Simulation summary

With rev-vdW-DF2 on r2SCAN+rVV10 geometries, we obtain for the reaction Si-Si + H2 → Si-H + H-Si of one molecule with one Si-Si bond in hydrogenated amorphous silicon carbide (SiC:H) with 42% H (modelled as Si40C44H60) (at one 2.29 Å bond picked for a low transition state, with the attacked Si bonded to 2 C and 2 Si, and the leaving Si to 1 H, 2 C and 1 Si at angles of 94°, 107° and 116° to the bond) (remark: barely checked against measurements; the glass is a bond-switching model; other bonds change too; probably about 0.2 eV too low, to judge by coupled cluster on molecules) a relative TS energy ΔETS (w.r.t. the gas-phase reactant and guest-free glass) of 1.58 eV and a ΔE‡ relative to the molecule's lowest minimum beside the bond of 1.44 eV.
Calculations on a free-standing 1.1 nm thick (111) film of TiN in Fm-3m (9 atomic layers, both faces Ti-terminated, 300 K, current along [1-21]) with r2SCAN (remark: not checked against measurements; magnetic here, unlike the bulk, perhaps spuriously) yield a ballistic conductance divided by width (Gb/W) of 8.16 G₀/nm, an area-normalized ballistic conductance of 0.575 ×10¹⁵ S/m², a (G_bal/A)/(G_bal/A)_bulk of 0.448, a conductivity normalised by its bulk value at the same constant τ of 0.204 and a G↑/(G↑ + G↓) in the ballistic limit (↑ = majority spin) of 44 %.